First-principles data

- rhombohedral KNi$_{2}$IO$_{6}$ in R3: vdW-DF2 (remark: not the ground state; doubtful: it includes the strain energy of another functional's geometry) E$_{form}$ -0.8 eV atom⁻¹
- MgZrPd in P-62m: optB88-vdW cell volume per atom 19 A^3/atom
- tetragonal CaAl$_{2}$Te$_{4}$ (calcium aluminum telluride) in P-42m: LDA static dielectric constant κ 9
- spinel Li$_{2}$MoO$_{4}$: vdW-DF-C09 Voigt-Reuss-Hill Poisson ratio ν$_{VRH}$ 0.248, aggregate compressional wave velocity V$_{P}$ 5.848 km s⁻¹, v$_{t}$ (polycrystal) 3.387 km s⁻¹, Debye temperature from elastic constants 508.4 K
- orthorhombic C$_{13}$H$_{6}$F$_{4}$O$_{4}$Te in P2$_{1}$2$_{1}$2$_{1}$: rVV10 E$_{form}$ -0.5 eV atom⁻¹
- tetragonal intermetallic HfIr$_{2}$Cu in P4/mmm: HSE06 DOS within ~0.2 eV of E$_{F}$ 0.546 states/eV per atom, ⟨v$_{F}$⟩ 4.862 10⁵ m/s
- VWSe2Te2 in P-6m2: rev-vdW-DF2 E$_{form}$ -0.4 eV atom⁻¹
- orthorhombic KLaAs (potassium lanthanum arsenide) in Imm2, at 2 gigapascals: PET-MAD-S 1.6 (machine-learned potential) cell volume per atom 29 A^3/atom
- rhombohedral In$_{5}$Ga$_{2}$PSb$_{6}$ in R3m: AM05 calculated E$_{gap}$ 0.0 eV
- rhombohedral Li$_{2}$HCl in R-3m, under biaxial strain of +2% in the (0001) plane: PET-OMat-S (machine-learned potential) cell volume per atom 14 A^3/atom
- tetragonal intermetallic CoPd$_{2}$ in I4/mmm: mBEEF magnetic moment per atom 0.9 Bohr magnetons per atom
- cubic Kr in Fm-3m: rVV10 cell volume per atom 42 A^3/atom
- NiAs-type NbS, [1-100] axis strained uniaxially by -1.5%: HSE06 DOS within ~0.2 eV of E$_{F}$ 0.534 states/eV per atom, ⟨v$_{F}$⟩ 6.713 10⁵ m/s, strain energy per atom 1.742 meV atom⁻¹, uniaxial stress (tension positive) -2.709 GPa
- tetragonal intermetallic FeCo$_{4}$In$_{5}$ in P4/mmm, +1.6% strain along the [110] axis, no transverse cell relaxation: PBEsol magnetic moment per atom 0.4 Bohr magnetons per atom
- monoclinic C$_{6}$H$_{6}$N$_{2}$OSe$_{2}$ in P2$_{1}$: LDA (remark: doubtful) hole eff. mass (directional harmonic avg.) 2.071 m_e
- hexagonal Hf$_{4}$InC$_{2}$Sb in P-6m2, at 2.5 gigapascals: PBEsol cell volume per atom 17 A^3/atom